DFT results

[r²SCAN+U] Nd3FeO6 in Cmc21: Pugh's ratio B/G = 2.46, speed of longitudinal sound waves = 5.69 km s⁻¹, transverse wave speed c_T = 2.92 km s⁻¹, Debye velocity = 3.27 km s⁻¹, Debye temperature = 395 K, minimum lattice contribution to the thermal conductivity = 1.1 W m⁻¹ K⁻¹
[DFT (r2SCAN)] VNaS₂F₂ in P2₁/m: formation energy per atom = -1.88 eV per atom
[r²SCAN+U] RhNiRbF₆ in P312: local magnetic moment on Ni = 1.75 μB, local magnetic moment on F = 0.03 μB
[r²SCAN+rVV10] AgTeSe₂ in P4/mmm: hyperbolic bandwidth = 0.00 eV, mean ε2 over 800–2500 nm (interband only, no Drude term) = 62